Simulation summary

Crystal & Case & Method & Remark & BE(Rh 3d5/2) relative to the Fermi edge with single-line experimental calibration [eV] & E$_{B}$(Rh 3d5/2) − E$_{B}$(substrate Rh 3d5/2) [eV] \\
\hline
adsorbate-free Rh(111) & surface Rh atom (bonded to 9 Rh, and to Cl of the adsorbate; 0.1 Å above the adsorbate-free surface's top heavy atom; one of 4 alike) beside intact adsorbed TaCl5, coverage 1.01 per nm² & PBEsol ΔSCF on r2SCAN+rVV10 geometries & its lab check passed, but had no case like this & 306.83 & -0.38 \\